Computed values

Within PET-MAD-S 1.6 (machine-learned potential), Fr₃RbCuAg₃ (Fmmm, #69) is found to have a formation energy per atom of 0.28 eV atom⁻¹. Within PBEsol, LiMgH3 (R-3) is found to have a formation energy per atom of -0.29 eV atom⁻¹. Within PBEsol, Ca₄MgTe₅ (R3̄m, #166) is found to have a formation energy per atom of -1.48 eV atom⁻¹. BaSr7Pd2Au6 (Fmm2) was studied in r²SCAN, where its formation energy per atom equals -0.78 eV atom⁻¹. ZrRuIn (Cmcm, #63) was studied in HSE06 (remark: doubtful: it includes the strain energy of another functional's geometry), where its formation energy per atom equals -0.51 eV atom⁻¹. TiAlMo₁₂ (P2/m, #10) was studied in r²SCAN, where its formation energy per atom equals -0.09 eV atom⁻¹. Within LDA, NbI₅ (P2₁/c, #14) is found to have a formation energy per atom of -1.17 eV atom⁻¹. Measurements on NbI5 (phase not stated) find a formation enthalpy of -268.6 kJ/mol (298 K). Within PET-OMat-S (machine-learned potential), NbMo2 (Fd-3m) is found to have a formation energy per atom of 0.12 eV atom⁻¹. Within r²SCAN+D4+SOC, Au₆Ag₂Zn₃ (C2/m, #12) is found to have a formation energy per atom of -0.15 eV atom⁻¹. Within OFR2, TaMoSe3Te (Pmm2) (remark: doubtful: it includes the strain energy of another functional's geometry) is found to have a formation energy per atom of -0.66 eV atom⁻¹. Within MACE-MPA-0+D3(BJ) (machine-learned potential), Sr2Bi2O2Te3 (C2/m) is found to have a formation energy per atom of -1.48 eV atom⁻¹. Li₃Hg₂In₃Se₈ (P4̄, #81) was studied in TPSS (remark: doubtful: it includes the strain energy of another functional's geometry), where its formation energy per atom equals -0.72 eV atom⁻¹. Within SevenNet-0 (machine-learned potential), Fe₅Al₄Si (P4/mmm, #123) is found to have a formation energy per atom of -0.42 eV atom⁻¹. ordered Hf₀.₅Ti₀.₅Br₃ (P3̄1m, #162) was studied in LDA (remark: doubtful: it includes the strain energy of another functional's geometry), where its formation energy per atom equals -1.63 eV atom⁻¹. Ti5In4 (I4/mmm) was studied in r²SCAN, where its formation energy per atom equals -0.18 eV atom⁻¹. In₆AlGa₃P₁₀ (Pm, #6) was studied in PBEsol, where its formation energy per atom equals -0.26 eV atom⁻¹.